Computed values

We ran GGA-PBE on a neutral Zn-on-Pt antisite in Pt2ZnAg in P4/mmm (32-atom cell, from the pure elements) (remark: doubtful: it includes the strain energy of another functional's geometry) and found that its defect formation energy is -0.61 eV.

When a neutral Ga vacancy (site 3 of 4) in Ga4Se3S in P3m1 (32-atom cell, from the pure elements) is calculated with PBE+D3(BJ), the defect formation energy is 2.70 eV.

We ran DFT-LDA on a neutral N interstitial in Sc4AlN5 in C2/m (30-atom cell, from the pure elements) (remark: doubtful: it includes the strain energy of another functional's geometry) and found that its defect formation energy is 2.14 eV.

When a neutral As-on-P antisite (site 1 of 2) in In3NPAs in #156 (36-atom supercell, referenced to the pure elements) is calculated with GGA-PBEsol (remark: doubtful: it includes the strain energy of another functional's geometry), the defect formation energy is 0.15 eV.

When a neutral missing N atom (next to 2 Nb and 4 V) in NbVN2 in #51 (32-atom supercell, referenced to the pure elements) is calculated with GGA-PBE, the defect formation energy is 2.35 eV.

We ran r²SCAN+rVV10 on a neutral missing Te atom in Ge4SSe2Te in #6 (32-atom supercell, referenced to the pure elements) (remark: doubtful: it includes the strain energy of another functional's geometry) and found that its defect formation energy is 1.88 eV.

When a neutral Co interstitial in fluorite-type CoSi2 in Fm-3m (24-atom cell, Co-rich) is calculated with DFT-LDA, the defect formation energy is -0.36 eV.

We ran PET-OMAD-S (machine-learned potential) on a neutral Zn-on-S antisite (site 4 of 6) in CdZn3S3Se in #8 (32-atom supercell, referenced to the pure elements) and found that its defect formation energy is 4.16 eV.

We ran MACE-MPA-0 (machine-learned potential) on a neutral P vacancy (next to 3 Mo, 1 Ta and 2 W) in TaWMo2P4 in Cm (24-atom cell, from the pure elements) and found that its defect formation energy is 2.68 eV.

When a neutral missing Cd atom (site 6 of 6) in Cd3Se2Te in #156 (36-atom supercell, referenced to the pure elements) is calculated with GGA-PBEsol, the defect formation energy is 3.09 eV.

When a neutral F vacancy (next to 4 Cs and 2 K) in CsKF2 in P4/mmm (32-atom cell, from the pure elements) is calculated with GGA-PBEsol, the defect formation energy is 5.98 eV.

When neutral interstitial N in WGeSi in #107 (27-atom supercell, referenced to the pure elements) is calculated with GGA-PBEsol, the defect formation energy is 1.92 eV.

We ran r²SCAN on a neutral Sr-on-K antisite in KSrNbPO6 in #216 (40-atom supercell, referenced to the pure elements) and found that its defect formation energy is -1.42 eV.

When a neutral missing O atom (site 1 of 3) in WIr3O8 in #65 (24-atom supercell, referenced to the pure elements) is calculated with r²SCAN+rVV10 (remark: doubtful: it includes the strain energy of another functional's geometry), the defect formation energy is 3.96 eV.

We ran GGA-PBEsol on a neutral missing Mn atom in B20 MnSi in #198 (supercell size: 32 atoms, chemical potential limit: Mn-rich) and found that its defect formation energy is 1.87 eV.

We ran SevenNet-0 (machine-learned potential) on a neutral Cu vacancy in ZrCuSiAs in P4/nmm (32-atom cell, from the pure elements) and found that its defect formation energy is 0.03 eV.

We ran DFT-LDA on a neutral Sb-on-Bi antisite (site 2 of 2) in GeBi2Sb2Te7 in #156 (36-atom supercell, referenced to the pure elements) (remark: doubtful: it includes the strain energy of another functional's geometry) and found that its defect formation energy is 0.28 eV.

We ran PET-OMat-S (machine-learned potential) on a neutral missing Si atom in GeSiO4 in #14 (36-atom supercell, referenced to the pure elements) and found that its defect formation energy is 13.76 eV.

When a neutral missing N atom in willemite-II Si3N4 in #220 (supercell size: 28 atoms, chemical potential limit: N-rich) is calculated with GGA-PBEsol, the defect formation energy is 5.44 eV.

When a neutral missing Rb atom in vacancy-ordered double perovskite Rb2SnCl6 (36-atom supercell, referenced to the pure elements) is calculated with PBE+D3(BJ) (remark: doubtful: it includes the strain energy of another functional's geometry), the defect formation energy is 5.84 eV.

We ran PET-OMAD-S (machine-learned potential) on a neutral missing Si atom (site 7 of 9) in GeSi9 in #160 (supercell size: 40 atoms, chemical potential limit: Ge-rich) and found that its defect formation energy is 2.52 eV.

When a neutral O vacancy (site 1 of 4) in Ba2LaCu2TlO7 in Pmm2 (26-atom cell, from the pure elements) is calculated with GGA-PBE (remark: doubtful: it includes the strain energy of another functional's geometry), the defect formation energy is 2.62 eV.

We ran GGA-PBE on a neutral As-on-P antisite (site 1 of 2) in Ga2Al5P2As5 in #8 (42-atom supercell, referenced to the pure elements) and found that its defect formation energy is 0.23 eV.

When a neutral Mg vacancy (site 1 of 2) in Mg2Ag3In3 in P-6m2 (24-atom cell, from the pure elements) is calculated with MACE-MPA-0 (machine-learned potential), the defect formation energy is 0.34 eV.